Simulation summary

[HSE06 on r²SCAN geometries] amorphous InGaZnO4 generated with a cooling rate of 3 K/ps, O atom (bonded to 2 In, 1 Ga and 1 Zn; 3.46 Å from the defect) at an O vacancy (charge 0; the missing O was bonded to 1 Ga and 3 Zn; nearest metals Ga at 1.6 Å, Zn at 1.8 Å, Zn at 1.8 Å, Zn at 3.1 Å and Ga at 3.4 Å) (remark: such values missed their lab check; a learned potential made the glass): ¹⁷O quadrupole coupling constant (C_Q) = -2.12 MHz
[DFT-r2SCAN] am-In2O3, O atom (bonded to 3 In; 2.49 Å from the defect) at interstitial H (charge -1; as H on metal; nearest metals In at 2.0 Å, In at 2.0 Å, In at 2.6 Å, In at 2.8 Å and In at 3.4 Å) (remark: such values missed their lab check; a learned potential made the glass; usually not the lowest form at this charge): ¹⁷O quadrupole coupling constant (C_Q) = 6.48 MHz, quadrupole asymmetry parameter η = 0.59
[HSE06 on r²SCAN geometries] amorphous Ga2O3, O atom (bonded to 4 Ga; 3.46 Å from the defect) at interstitial H (charge -1; as H on metal; nearest metals Ga at 1.6 Å, Ga at 2.5 Å, Ga at 2.6 Å, Ga at 2.8 Å and Ga at 3.7 Å) (remark: such values missed their lab check; a learned potential made the glass; usually not the lowest form at this charge; includes a lasting rearrangement of the glass): ¹⁷O quadrupole coupling constant (C_Q) = 2.83 MHz
[DFT-r2SCAN] amorphous 4:2:3 indium-gallium-zinc oxide, O atom (bonded to 2 In and 1 Zn; to 2 In and 2 Zn without the defect; 1.64 Å from the defect) at interstitial H (charge -1; as a hydroxyl; nearest metals In at 2.6 Å, In at 2.8 Å, Zn at 2.8 Å, In at 2.9 Å and Zn at 3.0 Å) (remark: such values missed their lab check; a learned potential made the glass; it may ionize in a larger cell; metals trap two of the electrons, and in HSE06 such forms are almost never as stable as charge +1): ¹⁷O quadrupole coupling constant (C_Q) = -3.35 MHz, quadrupole asymmetry parameter η = 0.62